scalar-relativistic r2SCAN run on vanadium–krypton neutral-atom pair in isolation, lowest unrestricted SCF solution located finished: difference between the numbers of majority- and minority-spin electrons at 0.25 Å = 1, difference between the numbers of majority- and minority-spin electrons at 0.3 Å = 3, difference between the numbers of majority- and minority-spin electrons at 0.35 Å = 1, difference between the numbers of majority- and minority-spin electrons at 0.4 Å = 1, difference between the numbers of majority- and minority-spin electrons at 0.45 Å = 1, difference between the numbers of majority- and minority-spin electrons at 0.5 Å = 1
PBEsol Born charges run on α-cristobalite SiO2(101) with 4.9 single silanols per nm², cell's unreacted O-H bonds (3, held in place) around the step O-H* + SiPh(OMe)3 → O-SiPh(OMe)2* + MeOH, 1.6 nm² cell (remark: not checked against measurements; the product may have lower forms; rough, from few k-points) finished: combined infrared band strength of their stretches following the step, for polarisation normal to the surface = 29 km/mol
HSE06 on r2SCAN+rVV10 geometries run on isolated slab with 6 metal-atom layers built from bulk P21/c ZrO2 in the (100) orientation, adsorbate: O as peroxide, atoms added per face per cell: 1, cell area: 28 Å² (remark: not checked against measurements; the k-mesh can miss a band edge) finished: bulk-referenced electron affinity (average of the two surfaces) = 3.42 eV
B3LYP-D4/C-PCM with no outer waters run on [Ru(NH3)2(H2O)4]²⁺ complex in water, octahedral, spin multiplicity 1 finished: d(Ru–NH3) = 2.102 Å, shortest bond distance between ruthenium and an aqua ligand = 2.145 Å, greatest ruthenium–oxygen bond length to an aqua ligand = 2.191 Å
HSE06 on r2SCAN geometries run on In-Ga-Zn oxide (amorphous, 1:1:4 metal atomic ratio), Zn atom (neighbours O at 1.91, 1.95, 1.97 and 2.06 Å; H at 1.76 Å; nearest metal Ga at 3.08 Å; 1.76 Å from the defect) at interstitial H (charge 0; as H on metal; nearest metals Zn at 1.7 Å, Zn at 1.8 Å, Ga at 3.1 Å, Ga at 3.2 Å and Zn at 3.7 Å) (remark: a learned potential made the glass; the structure isn't a minimum in HSE06; this form is never the stable one in HSE06) finished: s-orbital spin population in the atom's PAW sphere = -0.016 electrons, p-orbital spin population in the atom's PAW sphere = -0.008 electrons, d contribution to the atomic spin moment inside the PAW sphere = 0.082 electrons
CCSD(T)//ωB97X-D3(BJ) run on gas-phase ion-pair formation e⁻ + SeH(NEtMe) → SeH⁻ + NEtMe⁺ (rearranged) + e⁻ (remark: not checked against measurements) finished: thermochemical onset at 0 K = 5.13 eV
RPBE run on Pd diffusion along the Σ7 (321)[-111] symmetric tilt grain boundary in fcc Au (remark: the same calculation in r2SCAN missed its lab check) finished: solute segregation energy from the preferred site in bulk gold (negative for binding) = 0.04 eV
optB88-vdW//rev-vdW-DF2 run on Si(CH3)(OH)* dissociation into CH3* and SiOH* on Ru(0001) (remark: the same calculation in rev-vdW-DF2 missed its lab check) finished: activation energy (E_a) relative to the adsorbed reactant state = 0.46 eV